First-principles data

Q: What does PBE give for hexagonal GaCoU [#189]?
A: The density is 12.24 g/cm³, the energy above competing phases is -27 meV/atom, the cohesive energy is 4.96 eV/atom and the states at Fermi level is 1.50 per eV per atom.
Experimentally, it has a density of 11.96 g/cm³ (300 K).

Task: estimate the r2SCAN result for cubic Hg8PdCo [#221].
Answer: calculated band gap 0.00 eV

Q: What does r2SCAN give for monoclinic Ti2HgN2Cl4 [#14]?
A: The density is 4.04 g/cm³, the energy above competing phases is 41 meV/atom and the cohesive energy is 4.20 eV/atom.

Q: What does PBEsol+DMFT at 600 K with a fixed double counting, paramagnetic give for CaNiGeH [P4/nmm] (double counting: fixed, kelvin: 600)?
A: The paramagnet's gap by DMFT is 0.0 eV, the mass enhancement by DMFT is 1.2, the electronic heat capacity coefficient γ by DMFT, per formula unit is 3.3 mJ/(mol K²), the paramagnet's largest lasting local moment along one axis by DMFT is 0.1 μB and the largest instantaneous local moment along one axis by DMFT is 0.99 μB.

Task: estimate the r2SCAN+U result for orthorhombic Ga2IrEu [#63].
Answer: energy of the trivalent state above the divalent one 0.40 eV per ion and shrinkage in volume from the divalent to the trivalent state 8.9 %

Q: What does r2SCAN+U give for trigonal CrSrLiF6 [#163]?
A: The volume is 13.3 Å³ per atom.

Task: estimate the r2SCAN+U result for monoclinic VCr2O6 [#14].
Answer: density 4.75 g/cm³, energy above competing phases 34 meV/atom and states at Fermi level 0.05 per eV per atom

Q: What does r2SCAN give for monoclinic Nb7Hf3 [#12] (spin polarisation off)?
A: The density is 10.23 g/cm³, the cohesive energy is 6.37 eV/atom and the states at Fermi level is 1.373 per eV per atom.

Task: estimate the r2SCAN, harmonic result for Li10Cu2BN5 [R-3m].
Answer: lowest optical phonon at Γ (negative if imaginary) by r2SCAN 74 cm⁻¹, highest phonon at Γ without the LO shift by r2SCAN 1735 cm⁻¹, lowest phonon among the waves that double the cell (negative if imaginary) by r2SCAN -77 cm⁻¹ and top of the phonon spectrum by r2SCAN 1743 cm⁻¹

Task: estimate the PBE result for orthorhombic ZrOS [#59].
Answer: energy of formation -2.35 eV per atom

Q: What does r2SCAN give for monoclinic InTlNa2F6 [#7]?
A: The net moment is 0.00 μB per atom.

Task: estimate the vdW-DF2 result for monoclinic (C2H3N)2(Br2) [#12].
Answer: calculated band gap 2.17 eV